DFT results

tetragonal Pd2CuIn in P4/mmm, #123; PBEsol; elastic Debye temperature 327.9 K
rhombohedral CsRhS2 in R3m, #160; optB88-vdW; elastic Debye temperature 301.2 K
tetragonal VRh in P4/mmm, #123; PBEsol; elastic Debye temperature 471.9 K
orthorhombic Zr2BP in Cmcm, #63; r2SCAN; elastic Debye temperature 448.9 K